loss of one H atom from adsorbed CHCHCHC to the surface, forming CCHCHC* and H*, on Si-terminated NbSi$_2$(10$\bar{1}$2) by harmonic transition-state theory on rev-vdW-DF2 (remark: this method missed its lab check on barriers) => log10(k$_f$/s⁻¹) at 200 °C 5.7, log10(k$_f$/s⁻¹) at 300 °C 7.0, log10(k$_f$/s⁻¹) at 400 °C 7.9, log10 of the reverse reaction rate per site in s⁻¹ at unit coverages and 300 °C 6.9
a parallel bilayer of MoS2 in AbA BcB stacking, under a vertical pressure of 1 GPa, sites lettered from the bottom, anions in capitals by HSE06-D3(BJ) on r2SCAN+rVV10 geometries (remark: not checked against measurements) => potential step (top vacuum minus bottom vacuum) -64.8 mV
pair of neutral V and Pb atoms in vacuum, most stable electronic state found within the spin-unrestricted approach by scalar-relativistic r2SCAN => S² expectation value at an internuclear distance of 0.7 Å 0.76, S² expectation value at an internuclear distance of 0.8 Å 0.76, S² expectation value at an internuclear distance of 0.9 Å 0.76, S² expectation value at an internuclear distance of 1 Å 0.77, S² expectation value at an internuclear distance of 1.1 Å 0.93, S² expectation value at an internuclear distance of 1.2 Å 1.12
Hf(OMe)4 adsorbed on amorphous SiO2 with 4.1 OH per nm², undissociated, 0.69 molecules/nm² by r2SCAN+rVV10 (remark: one small patch, and a learned potential made the glass; the surface is metastable, as it has a lower form) => net charge of the adsorbed species by Bader partitioning 0.04 e, E$_{vac}$(after adsorption) − E$_{vac}$(before adsorption) -0.36 eV
gas-phase dissociative electron attachment e⁻ + Si(OMe)(OEt) → Si(OMe)⁻ + OEt by PBE0-D3(BJ)//ωB97X-D3(BJ) (remark: not checked against measurements; a structure keeps a stray imaginary mode) => thermodynamic energy threshold E$_{thr}$ at 0 K 3.93 eV
amorphous In-Ga-Zn-O (In:Ga:Zn = 1:3:6), Zn atom (bonded to 5 O; 3.81 Å from the defect) at interstitial H (charge +1; as a hydroxyl; nearest metals Ga at 2.4 Å, Zn at 2.4 Å, Zn at 2.6 Å, Ga at 3.2 Å and Zn at 3.4 Å) by r2SCAN meta-GGA (remark: such values missed their lab check; a learned potential made the glass) => ⁶⁷Zn quadrupole coupling constant (C_Q) -26.0 MHz, electric field gradient asymmetry parameter 0.78
diamond cubic Si [Fd-3m], Fe on Si's site, charge -1, 1 unpaired electron, no free-carrier scattering by PBEsol (partly with r2SCAN force constants) + T-matrix and Boltzmann transport (remark: the same calculation in r2SCAN missed its lab check on dopants that give free carriers; leaves out scattering by the defect's spin or reorientation; rough, as it's largely extrapolated to long waves; rough, as its electronic state depends on the k-points) => lattice thermal conductivity κ$_L$ (300 K, 1e21 defects/cm³) 11.7 W m⁻¹ K⁻¹
a-InGaZnO$_4$ (low density, 5.53 g/cc), O atom (bonded to 2 In and 1 Ga; 3.74 Å from the defect) at an O vacancy holding one H (charge +1; as H on metal; the missing O was bonded to 2 In and 1 Ga; nearest metals Ga at 2.0 Å, In at 2.1 Å, In at 2.7 Å, Ga at 3.0 Å and Zn at 3.3 Å) by r2SCAN meta-GGA (remark: such values missed their lab check; a learned potential made the glass) => C_Q (e²qQ/h) of ¹⁷O 3.90 MHz, electric field gradient asymmetry parameter 0.10
dissociation of adsorbed CH$_2$C(C)O into adsorbed CHC(C)O and H on Mo(111) by harmonic transition-state theory on r2SCAN+rVV10//rev-vdW-DF2 (remark: the same calculation in rev-vdW-DF2 missed its lab check on barriers) => log10(k$_f$/s⁻¹) at 200 °C 4.9, log10(k$_f$/s⁻¹) at 300 °C 6.3, log10(k$_f$/s⁻¹) at 400 °C 7.3, log10 of the reverse reaction rate per site in s⁻¹ at unit coverages and 300 °C 3.1
reaction cyclo[CH(Si)CHCHCHCH]* → (Cp)* + Si* on Si-terminated CoSi2(111) by rev-vdW-DF2 (remark: this method missed its lab check) => E$_{TS}$ − E$_{IS}$, with the adsorbed reactant as initial state 0.60 eV
amorphous Si$_3$N$_4$ surface terminated with 4.3 NH$_2$ and 4.3 NH per nm², etch step (*N)3Si(NH2) + HF(g) → (*N)2SiF(NH2) + *NH (HF breaking the Si-N back bond), initial d(Si-N) = 1.73, 1.73, 1.79, 1.79 Å at the reacting Si, 1.79 Å bond broken, cell area 1.16 nm² by transition-state theory on RPBE//r2SCAN+rVV10 (remark: r2SCAN+rVV10 missed its lab check on barriers; its edge-sharing tetrahedra may be unusually reactive; one patch of a glass that a learned potential made; one site of one small amorphous model; the surface is metastable, as it has a lower form) => log base 10 of the number of barrier crossings per second per open site from the gas at 250 °C and 1 Torr -2.6, log base 10 of the number of barrier crossings per second per open site from the gas at 600 °C and 1 Torr -0.8, log10 of the elementary-step rate constant in s⁻¹ from the adsorbed state at T = 25 °C -3.7, log10 of the elementary-step rate constant in s⁻¹ from the adsorbed state at T = 250 °C 2.8, log10 of the elementary-step rate constant in s⁻¹ from the adsorbed state at T = 600 °C 6.2
H-MoSTe/WSe$_2$ heterobilayer with AbA CaC stacking (top layer S-Mo-Te from the bottom up), atomic planes listed from the bottom, A/B/C for anions, layers strained to share one in-plane unit cell by RPA@PBEsol on r2SCAN+rVV10 geometries (remark: not checked against measurements; sensitive to the layer spacing, which this method didn't relax) => energy relative to AbA BcB stacking 11.41 meV per unit cell
pair of neutral Cu and Ba atoms in vacuum, lowest state found, V(r)/(Z_1Z_2e²/4πε_0r) by scalar-relativistic r2SCAN (remark: not checked against measurements) => ratio of the interatomic potential to the unscreened nuclear Coulomb repulsion at 2.2 Å -8.67e-05, ratio of the interatomic potential to the unscreened nuclear Coulomb repulsion at 2.4 Å -0.000171
nickel monoaluminide [#221], free-standing (100) nanofilm (thickness 0.72 nm), conduction along [010] at 300 K, ordered array of 6.1 oxygen adatoms per nm² on the upper face of 5 atomic layers ending in aluminum on both sides by RPBE on rescaled r2SCAN geometries (remark: not checked against measurements) => width-normalized ballistic conductance at ΔE$_F$ = -0.2 eV 7.41 G₀/nm, width-normalized ballistic conductance at ΔE$_F$ = -0.1 eV 7.08 G₀/nm, width-normalized ballistic conductance at ΔE$_F$ = +0.1 eV 8.79 G₀/nm, width-normalized ballistic conductance at ΔE$_F$ = +0.2 eV 8.80 G₀/nm
freestanding Hf$_{0.5}$Zr$_{0.5}$O$_2$ membrane with (100) faces and 8 cation layers, derived from the tetragonal P42/nmc polymorph, indexed using lattice parameters 3.6, 3.6 and 5.2 Å, Hf planes alternating with Zr planes, 1 O-to-NH exchange(s) per 37 Å² on each of the two surfaces by LDA on r2SCAN+rVV10 geometries (remark: not checked against measurements; the film left that phase as it relaxed, and what it became depends on the search; sensitive to the arrangement of H) => abs. face-to-face vacuum-level offset 0.00 eV
pair of neutral Zn and Sr atoms in vacuum, lowest potential curve found, separated-atom asymptote set to zero by scalar-relativistic PBE0 (remark: not checked against measurements) => potential energy of interaction with the atoms 0.6 Å apart 1031.2 eV, potential energy of interaction with the atoms 0.7 Å apart 568.2 eV, potential energy of interaction with the atoms 0.8 Å apart 327.6 eV, potential energy of interaction with the atoms 0.9 Å apart 200.0 eV, potential energy of interaction with the atoms 1 Å apart 127.8 eV, potential energy of interaction with the atoms 1.1 Å apart 84.11 eV